First-principles data

FeCo2AuN (space group P4/mmm); r2SCAN+SOC; iron orbital moment m_orb for S ∥ c 0.059 μ_B; cobalt orbital moment m_orb for S ∥ c 0.031 μ_B; gold orbital moment m_orb for S ∥ c 0.049 μ_B; orbital moment μL of Fe for spins parallel to the a axis 0.043 μ_B; orbital moment μL of Co for spins parallel to the a axis 0.055 μ_B